Computed values

Task: estimate the WC result for WSi₃C₄ (space group P3m1).
Answer: near-Fermi-level density of states (DOS, window half-width ≈ 0.2 eV) 0.229 states/eV per atom

Q: What does r2SCAN+rVV10 give for the (001) surface of Ti2VN3 (space group I4/mmm) (12.5 Å film)?
A: The near-Fermi-level density of states (DOS, window half-width ≈ 0.2 eV) is 0.514 states/eV per atom.